Simulation summary

BaCuTe<sub>3</sub>Y [Cmcm] by r2SCAN meta-GGA => formation energy -1.48 eV atom⁻¹
OsTa<sub>2</sub>W [Fm-3m] by r2SCAN meta-GGA => formation energy -0.35 eV atom⁻¹
Al<sub>24</sub>N<sub>32</sub>Sc<sub>7</sub>Y [Cmm2] by r²SCANh => formation energy -1.56 eV atom⁻¹
Bi<sub>8</sub>O<sub>28</sub>PdSi<sub>7</sub> [P1] by r2SCAN meta-GGA => formation energy -2.02 eV atom⁻¹